DFT results

Formula  System  Theory  Remark  Result
a-In-Zn-O (cation ratio In:Zn = 2:1)  Zn atom (bonded to 4 O; to 5 O without the defect; 3.92 Å from the defect) at interstitial H (charge -1; as a hydroxyl; nearest metals In at 2.5 Å, In at 2.8 Å, In at 2.8 Å, In at 3.1 Å and In at 3.4 Å)  HSE06 on r2SCAN geometries  such values missed their lab check; a learned potential made the glass; metals trap two of the electrons, and in HSE06 such forms are almost never as stable as charge +1; includes a lasting rearrangement of the glass  ⁶⁷Zn quadrupolar coupling constant C_Q 26.5 MHz
β-Si3N4(0001) with 6.0 NH2 and 6.0 NH per nm²  band of the rock of NH2 bonded to Si (2 modes per cell) at the reacting site before the step N-H* + SiMe3Cl → N-SiMe3* + HCl, 1.5 nm² cell  PBEsol  such values missed their lab check in r2SCAN+rVV10  harmonic band position averaged over modes with intensities as weights 869 1/cm
gas-phase reaction C7F8⁻ → C6F5⁻ + CF3  parent molecule: octafluorotoluene  ωB97M-V//ωB97X-D3(BJ)  not checked against measurements  ΔE of dissociation at 0 K 2.28 eV
the gas-phase reaction cyclo[C(CH(CH3)2)CH2CH2CH(CH3)CH2CH] → cyclo[C(CH(CH3)2)CHCH2CH(CH3)CHCH] + H2  -  ωB97M(2)//PBE0-D3(BJ)  not checked against measurements  ΔH_298K of reaction 119.5 kJ mol⁻¹
the reaction CH2C(C)CH2* → CH2CC* + CH2* on N-terminated ε-TaN(10-11)  -  harmonic transition-state theory on r2SCAN+rVV10//rev-vdW-DF2  the same calculation in rev-vdW-DF2 missed its lab check on barriers  log10(kf/s⁻¹) at 200 °C -2.0; log10(kf/s⁻¹) at 300 °C 0.7; log10(kf/s⁻¹) at 400 °C 2.7; log10 of the backward rate constant in site⁻¹ s⁻¹ at 300 °C and unit coverages -8.1
gas-phase reaction Ca(OEt)2 → CaH(OEt) + MeCHO  -  PBE0-D3(BJ)  not checked against measurements; the saddle lies below the separated products  ΔH‡_298K for a single step 152.3 kJ mol⁻¹; entropy of activation at 298 K and 1 bar (one step) 4 J/(mol K)
RuCpEt(CO)2 adsorbed on amorphous Al2O3 with 7.2 OH per nm²  molecularly adsorbed at 0.90 per nm²  r2SCAN+rVV10  one small patch, and a learned potential made the glass; the surface is metastable, as it has a lower form  shortest interfacial O-Al bond, adsorbate O to substrate Al 2.20 Å; largest Δd(Ru-C) on adsorption -0.021 Å; largest adsorption-induced change in C-C bond length 0.018 Å; largest Δd(C-O) on adsorption 0.016 Å
N on O's site in amorphous In-Ga-Zn oxide (In:Ga:Zn = 1:4:1)  at an O site originally bonded to Ga at 1.83 Å, Ga at 1.87 Å, Ga at 1.97 Å  r²SCAN  a learned potential made the glass; not checked against measurements, and a related check on crystals missed; one site in one model  O-vacancy filling reaction energy vs. ½N2 (q_empty = 0, q_filled = -1, EF at CBM, favorable below zero) -0.62 eV; O-vacancy filling reaction energy vs. ½N2 (q_empty = +2, q_filled = -1, EF at CBM, favorable below zero) -0.89 eV